- SnW(PO4)2 (space group C2/m): r2SCAN+U hole mass (at 2° from a) 4.9 m_e, hole mass (along b) 6.5 m_e, hole mass (at 2° from the normal to the ab plane) 11 m_e
- V2(PO4)3 (space group P21/c): r2SCAN+U hole mass (at 2° from the normal to the bc plane) 3.1 m_e, hole mass (along b) 5.1 m_e, hole mass (at 2° from c) 7.8 m_e
- BaAgBSe3 (space group C2/m): r2SCAN+rVV10 hole mass (along b) 0.30 m_e, hole mass (at 5° from [101]) 0.90 m_e, hole mass (at 17° from [10−1]) 4.7 m_e
- orthorhombic silicon monophosphide: r2SCAN+rVV10 hole mass (along c) 0.71 m_e, hole mass (along a) 1.5 m_e, hole mass (along b) 2.0 m_e